r2SCAN+D3(BJ) run on LaIr₂GaGe(100) surface (P4/nmm, No. 129), 6.3 Å thick film (remark: doubtful: it includes the strain energy of another functional's geometry) finished: surface formation energy = 1.74 J/m2